Calculations on the reaction [C2H3O2]* + Mo(NMe2)4 → NMe2* + [C2H3O2]Mo(NMe2)3 (Mo(NMe2)4 = tetrakis(dimethylamido)molybdenum) at a full inhibitor layer of acetic acid (bound by AcOH + OH* → C2H3O2* + H2O; 3.4 per nm²) on amorphous SiO2 with 4.1 OH per nm² (1.45 nm² cell) with optB88-vdW//r2SCAN+rVV10 (remark: not checked against measurements; one patch of a glass that a learned potential made; the slab has a lower form) yield a reaction energy from the separated reactants to the adsorbed products of -1.23 eV and a net reaction energy with reactants and products at infinite separation of 0.01 eV.

Calculations on the reaction HfCl4 → HfCl4* (between the inhibitors) at a full inhibitor layer of (dimethylamino)trimethylsilane (bound by SiMe3(NMe2) → SiC5H14N* + ½ H2; 2.0 per nm²) on Co(0001) (clean surface) (lateral cell area: 1.47 nm²) with r2SCAN+rVV10 (remark: not checked against measurements; the inhibitors move aside, over an unknown barrier) yield a reaction energy from the separated reactants to the adsorbed products of -2.07 eV.

Calculations on the reaction O-H* + MoO2Cl2 → O-MoO2Cl* + HCl at a full inhibitor layer of acetic acid (bound by AcOH + OH* → C2H3O2* + H2O; 3.4 per nm²) on amorphous WO3 with 4.1 OH per nm² (a model of tungsten's native oxide) (1.46 nm² cell) with optB88-vdW//r2SCAN+rVV10 (remark: not checked against measurements; one patch of a glass that a learned potential made) yield a reaction energy from the separated reactants to the adsorbed products of -0.05 eV and a net reaction energy with reactants and products at infinite separation of 0.39 eV.

With rev-vdW-DF2//r2SCAN+rVV10, we obtain for the etch step *AlCl + *Cl → AlCl2(g) (the Al is an adatom, and takes Cl from the terrace) on Al(111) with 3.6 Cl/nm² on the terrace (lateral cell area of 1.10 nm²) (remark: not checked against measurements; another form of the site takes a further ligand with no barrier; other bonds change too; the open-shell product is less sure) a ΔE$_{rxn}$ (to separated products) of 1.60 eV.

With r2SCAN+rVV10, we obtain for the etch step F(g) → F (on its neighbour Si), with the surface's Si-Si parted (the first reaction of F• near the Si-Si back bond of (*Si)2(*SiF)SiF) on Si(100)-(2×1), with one F on each dimer atom (1.18 nm² cell) (remark: not checked against measurements) an energy change from the separated reactants to the product of -3.38 eV.

Calculations on the reaction [C2H5O]* + HfCl4 → Cl* + [C2H5O]HfCl3 at a full inhibitor layer of ethanol (bound by EtOH + OH* → C2H5O* + H2O; 4.7 per nm²), less one molecule per cell, on amorphous Ta$_{2}$O$_{5}$ with 4.7 OH/nm² (lateral cell area: 1.27 nm²) with ωB97M-V//r2SCAN+rVV10 (remark: not checked against measurements; one patch of a glass that a learned potential made; the slab has a lower form) yield a reaction energy from the separated reactants to the adsorbed products of -1.66 eV and a net reaction energy with reactants and products at infinite separation of 0.10 eV.

Calculations on *HCHO → *HCO + *H on the Al/Co-terminated CoAl(110) facet with r2SCAN+rVV10//rev-vdW-DF2 (remark: not checked against measurements; the slab's lower magnetic state isn't used) yield a reaction energy with each species adsorbed separately of -0.49 eV.

Calculations on the reaction 2 C6H5S* → (C6H5S)2 at a full inhibitor layer of benzenethiol (bound by PhSH → C6H5S* + ½ H2; 5.4 per nm²) on bare Cu(111) (1.48 nm² cell) with r2SCAN+rVV10 (remark: this method missed its lab check on layers' densities and losses) yield a reaction energy with products at infinite separation of 2.64 eV.

Calculations on the etch step (*N)2SiF2 + COF2(g) → (*N)SiF3 + *N(COF) (COF2 breaking the Si-N back bond; once the site has reacted with 1 HF) on non-crystalline Si$_{3}$N$_{4}$ with areal densities of 4.3 fluorine atoms/nm² and 4.3 NH groups/nm² (cleavage of the 1.72 Å bond of the Si initially coordinated by F at 1.58 and 1.58 Å and N at 1.72 and 1.74 Å, cell area 1.16 nm²) with r2SCAN+rVV10 (remark: not checked against measurements; its edge-sharing tetrahedra may be unusually reactive; one patch of a glass that a learned potential made; one site of one small amorphous model; the surface is metastable, as it has a lower form) yield an E$_{rxn}$ (product minus isolated reactants) of -1.31 eV.

With r2SCAN+rVV10//rev-vdW-DF2, we obtain for dissociation of adsorbed SiBr$_{2}$I$_{2}$ into SiBr$_{2}$I* and I* on Si-terminated C54 TiSi$_{2}$(111) (remark: not checked against measurements) a reaction energy with each species adsorbed separately of -1.18 eV.

Calculations on the dissociation step *BH$_{2}$N(CH$_{3}$)$_{2}$ → *N(CH$_{3}$)$_{2}$ + *BH$_{2}$ on the (110) facet of Mo with RPBE//rev-vdW-DF2 (remark: not checked against measurements) yield a reaction energy with each species adsorbed separately of 0.40 eV.

Calculations on the reaction cyclo[C(CH2CH3)(SiH2)CHCHCHCH]* → (EtCp)* + SiH2* on Ni/Si-terminated NiSi(010) (axes b < a < c) with optB88-vdW//rev-vdW-DF2 (remark: not checked against measurements) yield a reaction energy with each species adsorbed separately of -0.43 eV.

Calculations on the reaction SiH3* + H* → SiH2* + H2(g) (elimination from an adsorbed fragment; the group's H leaves with the other site's H) at two bonded surface atoms (Ge-SiH3 and Ge-H) on otherwise hydrogen-terminated Si(110) surface (1.25 nm² slab cell) with RPBE//r2SCAN+rVV10 (remark: not checked against measurements; the path's product lies well above the lowest) yield a ΔE$_{rxn}$ (separated products) of 1.60 eV, a ΔE$_{rxn}$ (adsorbed products, before desorption) of 1.63 eV and an E$_{des}$ of the gaseous product of -0.02 eV.

Calculations on the reaction Hf(NMe2)4 → C8H23HfN4* + H* (by C-H scission; Hf(NMe2)4 = tetrakis(dimethylamido)hafnium) at a full inhibitor layer of 2,2,6,6-tetramethyl-3,5-heptanedione (enol) (bound by Hthd → C11H19O2* + ½ H2; 1.9 per nm²) on Ru(0001) (clean surface) (lateral cell area: 1.57 nm²) with optB88-vdW//r2SCAN+rVV10 (remark: not checked against measurements; a product has no bond to the surface, and might desorb) yield a reaction energy from the separated reactants to the adsorbed products of 0.29 eV.

With r2SCAN+rVV10//rev-vdW-DF2, we obtain for the decomposition of surface-bound Ta(C$_{2}$H$_{5}$)I$_{4}$ to surface-bound TaI$_{4}$ and C$_{2}$H$_{5}$ on aluminum-terminated Al$_{3}$Ta(110) (remark: this method puts whole depositions too far uphill) a reaction energy with each species adsorbed separately of -1.01 eV.

Calculations on MoO$_{2}$(HCl)N_ads → MoO$_{2}$N_ads + HCl_ads on Mo$_{2}$N(001) (β phase, Mo/N surface termination) with RPBE//rev-vdW-DF2 (remark: this method puts whole depositions too far uphill) yield a reaction energy with each species adsorbed separately of 0.09 eV.

Calculations on the reaction O-H* + MoOCl4 → O-MoOCl3* + HCl at a full inhibitor layer of butylphosphonic acid (bound by BuPO3H2 + OH* → PC4H10O3* + H2O; 5.4 per nm²), less one molecule per cell, on amorphous Al$_{2}$O$_{3}$ with 7.2 OH/nm² (lateral cell area: 1.11 nm²) with rev-vdW-DF2//r2SCAN+rVV10 (remark: not checked against measurements; one patch of a glass that a learned potential made; the reference layer relaxed to a lower form; the slab has a lower form) yield a net reaction energy with reactants and products at infinite separation of 0.42 eV.

With rev-vdW-DF2, we obtain for SiH$_{3}$SiH(ads) → SiH$_{3}$(ads) + SiH(ads) on δ-Ni$_{2}$Si(100) with Ni termination, axes b < a < c (remark: not checked against measurements) a reaction energy with each species adsorbed separately of -0.47 eV.

Calculations on the reaction O-H* + HfCl4 → O-HfCl3* + HCl at a full inhibitor layer of butylphosphonic acid (bound by BuPO3H2 + OH* → PC4H10O3* + H2O; 3.3 per nm²) on amorphous HfO$_{2}$ with 6.7 OH/nm² (lateral cell area: 1.19 nm²) with ωB97M-V//r2SCAN+rVV10 (remark: not checked against measurements; one patch of a glass that a learned potential made) yield a reaction energy from the separated reactants to the adsorbed products of -0.73 eV and a net reaction energy with reactants and products at infinite separation of -0.92 eV.

With PBE0-D3(BJ) on r2SCAN+rVV10 geometries, we obtain for the reaction Si-N + NH3 → Si-NH2 + H-N of one molecule with one Si-N bond in a-SiBCN (8 at.% H, Si$_{28}$B$_{24}$N$_{54}$C$_{8}$H$_{10}$ supercell) (cleavage of one typical 1.67 Å bond between the attacked Si (bonded to 3 N, 1 C) and N (bonded to 3 Si, at 124° and 140° to the cleaved bond)) (remark: the same calculation in r2SCAN+rVV10 missed its lab check on reaction energies; the glass is a bond-switching model; other bonds change too; this glass's gap and easiest reactions may be those of defects; the attacked bond doesn't fully break) a ΔE$_{rxn}$ (vs. free molecule + empty glass, negative = favourable) of 2.38 eV.

With r2SCAN+rVV10//rev-vdW-DF2, we obtain for the reaction SiBr2Cl* → SiBrCl* + Br* on Si-terminated NbSi2(10-12) (remark: not checked against measurements) a reaction energy with each species adsorbed separately of -0.52 eV.

Calculations on the splitting of surface-bound OH into adsorbed hydrogen and oxygen atoms on Al/Rh-terminated RhAl(110) with rev-vdW-DF2 (remark: not checked against measurements) yield a reaction energy with each species adsorbed separately of -0.38 eV.

With RPBE//rev-vdW-DF2, we obtain for the reaction Ta((CH3)3CN)(N(CH3)2)2* → Ta(N(CH3)2)2* + (CH3)3CN* on Si-terminated TaSi2(10-12) (remark: this method puts whole depositions too far uphill) a reaction energy with each species adsorbed separately of -0.40 eV.

Calculations on the reaction CHOH* → CH* + OH* on Al-terminated θ-CuAl2(001) with optB88-vdW//rev-vdW-DF2 (remark: not checked against measurements) yield a reaction energy with each species adsorbed separately of -1.73 eV.